- ordered AgTa$_{0.25}$Nb$_{0.75}$O$_3$ (Im$\bar{3}$m): SevenNet-l3i5 (machine-learned potential) K$_0$ 197 GPa
- Bi1 In5 (R32), (10$\bar{1}$0) surface, 6.6 Å thick: DFT (PBEsol) calculated band gap 0.00 eV
- Ba2 Fe1 O6 Ta1 (P4/mmm): AM05 (remark: not the ground state) average DOS within approximately ±0.4 eV of the Fermi level 0.210 states/eV per atom, degree of spin polarisation around E$_F$ -47.33 %, largest local magnetic moment (spin contribution) 3.421 Bohr magnetons
- Pd8 S1 Si2 (C2/m): HSE06 hybrid DFT average DOS within approximately ±0.4 eV of the Fermi level 0.306 states/eV per atom
- S1 Sn1 (P4/nmm), (001) surface, 23.0 Å thick: HISS+SOC calculated E$_g$ (direct) 1.187 eV; vs observed: bulk S1 Sn1 (orthorhombic, Pnma): smallest direct gap = 1.3 eV (bulk)
- Fe4 Mn4 Ni2 Pd1 Pt1 (Cm): r2SCAN meta-GGA average DOS within approximately ±0.4 eV of the Fermi level 0.862 states/eV per atom, degree of spin polarisation around E$_F$ -37.46 %, largest local magnetic moment (spin contribution) 3.422 Bohr magnetons
- Hf4S5Se3 (P3m1): r²SCAN+D3(BJ) lattice constant a 3.675 angstrom, c 24.02 angstrom
- chalcopyrite MgSiAs$_2$, Bi$_{Mg}$, 1-in-16 replacement: r²SCAN-L (remark: doubtful: it includes the strain energy of another functional's geometry) ΔE$_{sub}$ 3.10 eV
- Te2 Y1, thin film exposing the (100) face, approx. thickness 11 Å, Se instead of the outermost Te: BEEF-vdW workfunction 5.83 eV
- Ga3 In1 V1 (R$\bar{3}$m): r2SCAN meta-GGA average DOS within approximately ±0.4 eV of the Fermi level 0.533 states/eV per atom, degree of spin polarisation around E$_F$ -26.07 %, largest local magnetic moment (spin contribution) 0.754 Bohr magnetons, VGa$_4$–VIn$_4$ mixing energy (Im$\bar{3}$m endmembers as reference) 10.49 meV per atom
- Mg1 Ti5 (P$\bar{6}$m2), (11$\bar{2}$0) surface, 5.8 Å thick: HISS average DOS within approximately ±0.2 eV of the Fermi level 0.583 states/eV per atom
- Au2 In1 Zr3 (P4/mmm), neutral V$_{In}$, 24 atoms/cell: DFT (PBEsol) average DOS within approximately ±0.4 eV of the Fermi level 1.000 states/eV per atom
- Ca2 I6 Pb1 (P$\bar{3}$1m), neutral O$_{i}$, 27 atoms/cell: HSE06+SOC calculated largest energy gap near the Fermi level 2.826 eV, calculated energy gap between occupied and unoccupied states 2.826 eV
- As1 Ba1 In1 (Pnma): OFR2 (remark: doubtful: it includes the strain energy of another functional's geometry) enthalpy of formation -0.93 eV per atom
- Ir5 Mo1 V4 (P4/mmm), (101) surface, 10.8 Å thick: r2SCAN meta-GGA average DOS within approximately ±0.2 eV of the Fermi level 0.848 states/eV per atom
- Ga1 In2 P2 Sb1 (I$\bar{4}$m2), Zn$_{In}$, 1-in-10 replacement: DFT (PBEsol) ΔE$_{sub}$ -0.02 eV
- ordered InTe$_{0.5}$Se$_{0.5}$ (P$\bar{3}$m1), isolated sheet, 1 layer thick: TASK direction-averaged hole mass m$_h$ (harmonic mean) 0.284 m0
- CoAl (P213), (001) surface, 6.8 Å film: r2SCAN meta-GGA (remark: doubtful: it includes the strain energy of another functional's geometry) surface formation energy 2.10 J m⁻²
- Hf1 I3 (P$\bar{3}$1m), neutral V$_{Hf}$, I-rich environment, 24 atoms per supercell: vdW-DF3-opt1 (remark: doubtful: it includes the strain energy of another functional's geometry) E$_f$ -4.41 eV
- Ir2 La2 Ni1 (C2/m), Pt$_{Ir}$, 1-in-12 replacement: r²SCAN+rVV10 average DOS within approximately ±0.4 eV of the Fermi level 0.605 states/eV per atom
- Pt1 Se2 Ta1 Te2 (P$\bar{3}$m1), Bi$_{Se}$, 1-in-8 replacement: r2SCAN meta-GGA average DOS within approximately ±0.4 eV of the Fermi level 0.392 states/eV per atom
- Au2 Pt1 (I4/mmm), neutral Au$_{i}$, Pt-rich environment, 27 atoms per supercell: PET-MAD-S 1.6 (machine-learned potential) E$_f$ 5.20 eV
- C1 Cr3 N1 (Cmcm), (110) surface, 5.3 Å thick: HISS (remark: doubtful: it includes the strain energy of another functional's geometry) surface formation energy 2.36 J m⁻²
- Cl2 Pt1 Te1, neutral V$_{Pt}$ in a sheet, 32 atoms/cell: DFT (PBEsol) (remark: doubtful) ionization potential 6.52 eV